Compound	Symmetry	System	Method	Remark	Result
tetragonal FeGa₂Te₄	No. 111	-	WC	not the ground state	density of states within about 0.2 eV of the Fermi level 0.349 states/eV per atom; spin polarisation near the Fermi level -72.93 %; largest spin moment on one atom 3.055 μB
rhombohedral V₂Mo₃	No. 166	-	LDA (VWN)	-	density of states within about 0.2 eV of the Fermi level 0.620 states/eV per atom
trigonal TiNb₂Ru₂N₅	No. 156	-	HSE06	-	density of states within about 0.2 eV of the Fermi level 0.376 states/eV per atom
tetragonal Rh₂ZnIn	No. 123	using the Rh₂ZnAl cell parameters	PBEsol	-	density of states within about 0.2 eV of the Fermi level 0.279 states/eV per atom; mean Fermi velocity 6.788 10⁵ m/s
rhombohedral Nb₂V₃Al	No. 166	ε_biax = -1.2% in the (112̄0) plane	PBEsol	-	density of states within about 0.2 eV of the Fermi level 1.018 states/eV per atom; energy relative to the unstrained cell 3.536 meV/atom; mean in-plane stress, positive in tension -3.288 GPa
trigonal Pt₃Au₂	No. 164	(112̄0)-plane biaxial strain: +3%, cell clamped out of plane	r2SCAN+rVV10	-	density of states within about 0.2 eV of the Fermi level 0.921 states/eV per atom
CaRh3SiGe	P-6m2	-	optB88-vdW	doubtful	density of states within about 0.2 eV of the Fermi level 0.308 states/eV per atom
rhombohedral Ti₄BN₃	No. 166	-	PBEsol	-	density of states within about 0.2 eV of the Fermi level 0.356 states/eV per atom; shear modulus (Hill average) 169.3 GPa; Young's modulus (Hill average) 419.6 GPa; elastic constant C11 471.8 GPa; elastic constant C12 169.7 GPa; elastic constant C13 166.7 GPa
tetragonal Ti₄WCu₃	No. 123	using the Ti₄WZn₃ cell parameters	TPSS	-	density of states within about 0.2 eV of the Fermi level 0.917 states/eV per atom; spin polarisation near the Fermi level -1.86 %; largest spin moment on one atom 0.707 μB
CoAl	Pmmn	-	HSE06	doubtful: it relaxed to a cell whose proportions differ from the given one's by over 8%	density of states within about 0.2 eV of the Fermi level 0.229 states/eV per atom; spin polarisation near the Fermi level -33.66 %; largest spin moment on one atom 1.839 μB
monoclinic Zr₂SSe₂Te	No. 8	-1.5% [010] uniaxial strain, lateral dimensions fixed	GAM	-	density of states within about 0.2 eV of the Fermi level 0.121 states/eV per atom
AgGa2Ge	P4/mmm	on the lattice of MgGa2Ge	WC	-	density of states within about 0.2 eV of the Fermi level 0.356 states/eV per atom
MnIn2	P4/mmm	-	v2-sregTM	-	density of states within about 0.2 eV of the Fermi level 0.616 states/eV per atom; mean Fermi velocity 5.222 10⁵ m/s; spin polarisation near the Fermi level -14.80 %; largest spin moment on one atom 3.247 μB
tetragonal BaPt₂Zn₂	No. 139	[100]–[001] shear strain: +3.38%	r2SCAN+SOC	-	density of states within about 0.2 eV of the Fermi level 0.371 states/eV per atom
CaHgNi4	F-43m	-	LAK	doubtful: the cells may be in different spin or electronic states, so their differences needn't come from the stated change	density of states within about 0.2 eV of the Fermi level 0.888 states/eV per atom
trigonal YNi₂P₂	No. 164	-	WC	-	density of states within about 0.2 eV of the Fermi level 0.712 states/eV per atom